With r2SCAN+rVV10, we obtain for Hg2InBi5 (Cm) a shear modulus of elasticity of 8 GPa and an elastic modulus of 21 GPa.
Calculations on Cu3PS4 (I-42m) with HSE06 yield a calculated minimum direct band gap of 2.29 eV.